Computed values

| Crystal | System | Theory | Remark | Infrared intensity gained (per cell, as that of one line of the same height) [km/mol] |
|---|---|---|---|---|
| β-Si₃N₄(0001) surface terminated with 6.0 NH₂ and 6.0 NH per nm² | gain peak (mostly the bend of NH bonded to two Si; the lower in wavenumber of 2 such) in the infrared difference spectrum (after less before, reacting groups only, field normal to the surface, 20 cm-1 line width) of the step N-H* + Si(nPr)Cl3 → N-Si(nPr)Cl2* + HCl, slab model with a cell area of 1.5 nm² | r²SCAN+rVV10 | not checked against measurements; the product may have lower forms | 8.9 |